First-principles data

[DD-PBE0 on HSE06 geometries] monoclinic ZrO₂, Cu atom occupying a Zr lattice site, charge -2, spin 1/2, about C1 symmetry, nucleus: Zr with 7 O at 2.01 to 2.31 Å, 3.6 Å from the atom with the most spin (remark: hardly checked against measurements for such a metal; the isotropic part lacks core polarization): ⁹¹Zr anisotropic hyperfine coupling constant b (A∥ = a + 2b) = -0.71 MHz
[r2SCAN on HSE06 geometries] HfZrO4 (space group Pc), C on O's site, polar orthorhombic phase, Hf and Zr in alternate (001) planes, charge +1, spin 1/2, on the O site with 2 Hf and 2 Zr at a mean 2.19 Å, about C1 symmetry, nucleus: Zr with 7 O at 2.04 to 2.27 Å, 4.52 Å from the atom with the most spin (remark: this charge is never the stable one; the isotropic part lacks core polarization; in a test radical the isotropic part was over 25% off the all-electron value): ⁹¹Zr anisotropic hyperfine coupling constant b (A∥ = a + 2b) = -1.10 MHz